Computed values

transition-state theory on r2SCAN+rVV10 run on amorphous SiO2 with 4.1 OH per nm², MoO2Cl2 adsorbed on a full inhibitor layer of ethanol (bound by EtOH + OH* → C2H5O* + H2O; 3.4 per nm²), less one molecule per cell,, 1.45 nm² cell (remark: not checked against measurements; one patch of a glass that a learned potential made; the slab has a lower form; with estimated vibrations) finished: Arrhenius activation energy Ea,des for desorption of the intact molecule, T = 400 °C = 0.71 eV, log10 of the pre-exponential factor for molecular desorption in s⁻¹ at 400 °C = 17.4, log10(k_des/s⁻¹) for molecular desorption at 250 °C = 10.6, log10(k_des/s⁻¹) for molecular desorption at 400 °C = 12.1, log10(k_des/s⁻¹) for molecular desorption at 550 °C = 13.1